elementary step (CH3)2NNH2* + * → N(CH3)2* + NH2* on Mo(110) by harmonic transition-state theory on r²SCAN+rVV10//rev-vdW-DF2 (remark: the same calculation in rev-vdW-DF2 missed its lab check on barriers) → log10 of the forward rate constant in s⁻¹ (200 °C) 9.6, log10 of the forward rate constant in s⁻¹ (300 °C) 10.3, log10 of the forward rate constant in s⁻¹ (400 °C) 10.8, log10 of the backward rate constant in s⁻¹ (300 °C, per site at unit coverages) -12.4, log10 of the reaction probability per collision from the gas (300 °C) 0.0
elementary step CH3C(O)NCH2* + O* → CH3C(O)NCH* + OH* on Ru(0001) by harmonic transition-state theory on optB88-vdW//rev-vdW-DF2 (remark: the same calculation in rev-vdW-DF2 missed its lab check on barriers) → log10 of the forward rate constant in s⁻¹ (200 °C, per site at unit coverages) -3.8, log10 of the forward rate constant in s⁻¹ (300 °C, per site at unit coverages) -0.8, log10 of the forward rate constant in s⁻¹ (400 °C, per site at unit coverages) 1.3, log10 of the backward rate constant in s⁻¹ (300 °C, per site at unit coverages) 5.1